{"formula": "gas-phase dissociation InH2(NEt2)⁺ → InH2⁺ + NEt2", "xc": "ωB97M-V//ωB97X-D3(BJ)", "remark": "not checked against measurements", "dissociation energy (T = 0 K) [eV]": 2.19}
{"formula": "formation of the Cl⁺ fragment ion from gaseous MoO2Cl2(AsH3)⁺ by neutral loss of MoO2Cl(AsH3)", "xc": "ωB97M-V//ωB97X-D3(BJ)", "remark": "not checked against measurements", "dissociation energy (T = 0 K) [eV]": 7.19}
{"formula": "gas-phase dissociation IrCp(CO)(OH2)⁻ (in loosely held pieces) → Ir(CO)(OH2)⁻ + Cp", "xc": "ωB97M-V//ωB97X-D3(BJ)", "remark": "not checked against measurements", "dissociation energy (T = 0 K) [eV]": 3.45}
{"formula": "gas-phase dissociation CoCp(CNMe)⁻ → CoCp + CNMe⁻ (as loosely held pieces)", "case": "CNMe: methyl isocyanide", "xc": "ωB97M-V//ωB97X-D3(BJ)", "remark": "not checked against measurements; far from the other functionals; spin-contaminated", "dissociation energy (T = 0 K) [eV]": 2.52}
{"formula": "gas-phase dissociation MoO2(Me-amd)2⁺ → MoO2(Me-amd)⁺ + Me-amd", "case": "Me-amd: N,N'-dimethylacetamidinato", "xc": "ωB97M-V//ωB97X-D3(BJ)", "remark": "not checked against measurements", "dissociation energy (T = 0 K) [eV]": 2.75}
{"formula": "bond cleavage in gaseous AlClBr⁻ yielding AlBr⁻ and a neutral Cl atom", "xc": "ωB97M-V//ωB97X-D3(BJ)", "remark": "not checked against measurements", "dissociation energy (T = 0 K) [eV]": 5.24}
{"formula": "gas-phase dissociation MgHEt⁺ → MgEt + H⁺", "xc": "ωB97M-V//ωB97X-D3(BJ)", "remark": "not checked against measurements", "dissociation energy (T = 0 K) [eV]": 8.45}
{"formula": "gas-phase dissociation BMe2(O2CH)⁺ → BMe(O2CH)⁺ + CH3", "xc": "ωB97M-V//ωB97X-D3(BJ)", "remark": "not checked against measurements", "dissociation energy (T = 0 K) [eV]": 0.69}
{"formula": "gas-phase dissociation Ru(MeCp)2⁺ → Ru(MeCp)⁺ + MeCp", "xc": "ωB97M-V//ωB97X-D3(BJ)", "remark": "not checked against measurements", "dissociation energy (T = 0 K) [eV]": 4.49}
{"formula": "gas-phase dissociation ZnMeCl⁺ → ZnMe⁺ + Cl", "xc": "ωB97M-V//ωB97X-D3(BJ)", "remark": "not checked against measurements", "dissociation energy (T = 0 K) [eV]": 1.61}
{"formula": "the gas-phase dissociation TiCl3(NSi2H6)⁺ → TiCl3⁺ + NSi2H6", "xc": "ωB97M-V//ωB97X-D3(BJ)", "remark": "not checked against measurements; the ion is at best metastable", "dissociation energy (T = 0 K) [eV]": 3.15}
{"formula": "the gas-phase dissociation MoF5(NCO)⁻ → MoF4(NCO)⁻ + F", "xc": "ωB97M-V//ωB97X-D3(BJ)", "remark": "not checked against measurements; far from the other functionals; a structure keeps a stray imaginary mode", "dissociation energy (T = 0 K) [eV]": 4.13}
{"formula": "gas-phase dissociation Al(O2CH)2⁺ → Al(O2CH) + O2CH⁺ (rearranged)", "xc": "ωB97M-V//ωB97X-D3(BJ)", "remark": "not checked against measurements", "dissociation energy (T = 0 K) [eV]": 5.22}
{"formula": "unimolecular decomposition of the free AsF2Br cation to Br + AsF2⁺", "xc": "ωB97M-V//ωB97X-D3(BJ)", "remark": "not checked against measurements", "dissociation energy (T = 0 K) [eV]": 0.74}
{"formula": "the gas-phase dissociation CH2FCF3⁺ → CF3CH2 + F⁺", "case": "parent molecule: 1,1,1,2-tetrafluoroethane", "xc": "ωB97M-V//ωB97X-D3(BJ)", "remark": "not checked against measurements", "dissociation energy (T = 0 K) [eV]": 10.23}
{"formula": "loss of S⁻ from gaseous SnS2⁻ to give SnS", "xc": "ωB97M-V//ωB97X-D3(BJ)", "remark": "not checked against measurements", "dissociation energy (T = 0 K) [eV]": 2.51}
{"formula": "the gas-phase dissociation Mo(CO)5(N2)⁻ (in loosely held pieces) → Mo(CO)4(N2)⁻ + CO", "xc": "ωB97M-V//ωB97X-D3(BJ)", "remark": "not checked against measurements", "dissociation energy (T = 0 K) [eV]": 1.01}
{"formula": "gas-phase dissociation WCpH⁺ → WCp⁺ + H", "xc": "ωB97M-V//ωB97X-D3(BJ)", "remark": "not checked against measurements; a ground state's spin is unsure", "dissociation energy (T = 0 K) [eV]": 3.51}
{"formula": "loss of Br⁻ from gaseous VO2Br⁻ to give VO2", "xc": "ωB97M-V//ωB97X-D3(BJ)", "remark": "not checked against measurements; unsure, as CCSD(T) disagrees", "dissociation energy (T = 0 K) [eV]": 3.40}
{"formula": "the gas-phase dissociation Si(vinyl)Cl3⁺ → Si(vinyl)Cl2 + Cl⁺", "xc": "ωB97M-V//ωB97X-D3(BJ)", "remark": "not checked against measurements", "dissociation energy (T = 0 K) [eV]": 7.71}
{"formula": "the gas-phase dissociation Ta(NtBu)H3⁻ → TaH3⁻ + NtBu", "xc": "ωB97M-V//ωB97X-D3(BJ)", "remark": "not checked against measurements", "dissociation energy (T = 0 K) [eV]": 6.48}
{"formula": "Ti(NH2)⁺ + NH2 dissociation channel of isolated Ti(NH2)2⁺", "xc": "ωB97M-V//ωB97X-D3(BJ)", "remark": "not checked against measurements", "dissociation energy (T = 0 K) [eV]": 3.87}
{"formula": "gas-phase dissociation SiH3(NiPr2)⁺ → SiH3 + NiPr2⁺ (rearranged)", "xc": "ωB97M-V//ωB97X-D3(BJ)", "remark": "not checked against measurements", "dissociation energy (T = 0 K) [eV]": 1.21}
{"formula": "gas-phase dissociation RhCp(CO)(PMe3)⁺ → Rh(CO)(PMe3)⁺ + Cp", "xc": "ωB97M-V//ωB97X-D3(BJ)", "remark": "not checked against measurements", "dissociation energy (T = 0 K) [eV]": 3.48}
{"formula": "the gas-phase dissociation C2F5CH2OH⁺ → CF3CF2CH2 + OH⁺", "case": "parent molecule: 2,2,3,3,3-pentafluoro-1-propanol", "xc": "ωB97M-V//ωB97X-D3(BJ)", "remark": "not checked against measurements", "dissociation energy (T = 0 K) [eV]": 6.15}
{"formula": "the gas-phase dissociation GeMe2(tBu)⁺ → GeMe2 + tBu⁺", "xc": "ωB97M-V//ωB97X-D3(BJ)", "remark": "not checked against measurements; a structure keeps a stray imaginary mode", "dissociation energy (T = 0 K) [eV]": 2.17}
{"formula": "fragmentation of gas-phase AgCl(CO)⁺ to CO⁺ and neutral AgCl", "xc": "ωB97M-V//ωB97X-D3(BJ)", "remark": "not checked against measurements", "dissociation energy (T = 0 K) [eV]": 5.42}
{"formula": "gas-phase reaction ZnCl2(CO)⁻ → ZnCl2⁻ + CO", "xc": "ωB97M-V//ωB97X-D3(BJ)", "remark": "not checked against measurements", "dissociation energy (T = 0 K) [eV]": 0.38}
{"formula": "the gas-phase dissociation SiF2(SH)⁻ → SiF2 + SH⁻", "xc": "ωB97M-V//ωB97X-D3(BJ)", "remark": "not checked against measurements", "dissociation energy (T = 0 K) [eV]": 1.78}
{"formula": "bond cleavage in gaseous C3F6⁻ yielding CF2CFCF2⁻ and a neutral F atom", "case": "parent molecule: hexafluoropropene", "xc": "ωB97M-V//ωB97X-D3(BJ)", "remark": "not checked against measurements", "dissociation energy (T = 0 K) [eV]": 3.90}
{"formula": "gas-phase dissociation Ir(OMe)3⁺ → Ir(OMe)2 + OCH3⁺ (rearranged)", "xc": "ωB97M-V//ωB97X-D3(BJ)", "remark": "not checked against measurements; a ground state's spin is unsure", "dissociation energy (T = 0 K) [eV]": 2.06}
{"formula": "gas-phase dissociation GaMeCl⁺ → GaCl + CH3⁺", "xc": "ωB97M-V//ωB97X-D3(BJ)", "remark": "not checked against measurements", "dissociation energy (T = 0 K) [eV]": 3.58}